Computed values

Formula & Space group & Case & Theory & Result \\
\hline
Hf3ZrSn4S8Se8 & - & sheet & DFT-PBE & alloy formation energy referenced to the corresponding HfSnS$_{2}$Se$_{2}$ and ZrSnS$_{2}$Se$_{2}$ sheets -0.018 meV atom⁻¹ \\
ScAlO$_{3}$ & R3c & Al-site Mg, sublattice concentration 1/8 & PET-OMat-S (machine-learned potential) & substitutional energy 2.3 eV \\
orthorhombic Co$_{2}$P & - & (001)-oriented surface, 13.1 Å thick film & DFT-PBEsol & computed electronic band gap 0.0 eV \\
AgAlCl$_{4}$ & C2/m & freestanding sheet, 2-layer slab & PBE+D3(BJ) & average nearest-neighbor distance 2.387 Å; geometric thickness (center to center of the outermost atoms) 8.426 Å; average spacing between neighboring layers 5.669 Å \\